Calculated properties

At the r²SCAN level, a nickel-for-iron substitution (NiFe) in Fe2TlS2 (space group I4/mmm, tetragonal) (1 in every 10 substituted) shows a density of states N(E) averaged over approximately EF ± 0.4 eV of 0.637 states/eV per atom.
At the PBEsol+DMFT level, Hf2MoRu (space group P4/mmm, tetragonal) shows a maximum PM-phase persistent d-shell moment of 0.197 Bohr magnetons, a largest instantaneous d-shell moment m_inst of 1.773 Bohr magnetons and a quasi-particle mass in units of the bare band mass of 1.108.
At the MVS level, Ru substituting for In in Ni3In (space group Pm-3m) (12.5% Ru) shows a density of states N(E) averaged over approximately EF ± 0.4 eV of 0.887 states/eV per atom, a spin polarization ratio near the Fermi energy of -52.23 %, a net spin magnetisation per cell of 10.65 Bohr magnetons and a largest single-site spin moment (m_max) of 1.465 Bohr magnetons.
According to N12, a neutral selenium antisite on the tungsten site (SeW) (site 2 of 2) in TaW2MoSe8 (space group Cm, monoclinic) (24-site supercell, all Δμ = 0 relative to the elemental phases) (remark: doubtful: it includes the strain energy of another functional's geometry) has an energy of formation of 3.74 eV.
At the r²SCAN level, the (110) face of La2AgCu (space group P4/mmm, tetragonal) (13.1 Å thick) shows an average nearest-neighbor distance ⟨dNN⟩ of 3.034 Å, a vertical distance between the film's topmost and bottommost nuclei of 10.68 Å and a closest atom–atom distance of 2.942 Å.
According to SevenNet-l3i5 (machine-learned potential), a neutral gold self-interstitial (Au_{i}) in YAu2Ga2 (space group I4/mmm, tetragonal) (25-site supercell, all Δμ = 0 relative to the elemental phases) has an energy of formation of 1.01 eV.
According to optPBE-vdW, Fe substituting for Mn in MnNi7 (space group Fm-3m) (1 in 4) has a density of states N(E) averaged over approximately EF ± 0.4 eV of 1.239 states/eV per atom, a spin polarization ratio near the Fermi energy of -47.05 %, a net spin magnetisation per cell of 30.14 Bohr magnetons and a largest single-site spin moment (m_max) of 3.247 Bohr magnetons.
According to GGA-PBEsol, MnRuNiGa (space group F-43m, cubic) has a density of states N(E) averaged over approximately EF ± 0.2 eV of 0.631 states/eV per atom, a mean Fermi speed of 1.679 10⁵ m/s, a spin polarization ratio near the Fermi energy of 70.70 %, a polycrystalline shear modulus in the Voigt-Reuss-Hill approximation of 84.83 GPa, an isotropic Young's modulus in the Voigt–Reuss–Hill (VRH) scheme of 224.3 GPa and an elastic modulus C11 of 275.6 GPa.
According to PET-MAD-S 1.6 (machine-learned potential), Y substituting for Ba in BaMg2AuAg (space group I4mm) (1 in 5) has a substitution energy E_sub of 0.36 eV.
According to LDA, the (010) face of barium magnesium tetrafluoride (space group Cmc2_1, orthorhombic) (21.9 Å thick) (remark: doubtful: it includes the strain energy of another functional's geometry) has a surface energy of 0.41 J/m^2.
At the HSE06+D3(BJ) level, a sheet of CaThBr6 (space group Pmma) (1 layer) (remark: doubtful: a label or description may not fit the structure that was computed) shows an electron affinity of 3.92 eV.
At the vdW-DF level, a 2D sheet of ordered In0.875Ga0.125Se (space group R3m, rhombohedral) (1L nanosheet) shows a cleaving energy of 0.24 J/m^2.
According to HSE, ordered SrTe2.5Se0.5 (space group Cmm2, orthorhombic) has a median optical excitation energy of 3.888 eV and an E_mix (ref. SrTe3 and SrSe3, both P-421m) of 30.44 meV per atom.
According to vdW-DF3-opt2, Sr substituting for Ca in CaNi3Al2 (space group P6/mmm) (1 in 6) has a density of states N(E) averaged over approximately EF ± 0.4 eV of 0.448 states/eV per atom.
According to HSE, Sc3Rh2In3 (space group P-62m) has a density of states N(E) averaged over approximately EF ± 0.4 eV of 0.474 states/eV per atom.
According to rVV10, a neutral La vacancy in LaNi2Si2 (space group P4/nmm) (30-atom cell, from the pure elements) (remark: doubtful: it includes the strain energy of another functional's geometry) has an energy of formation of 4.00 eV.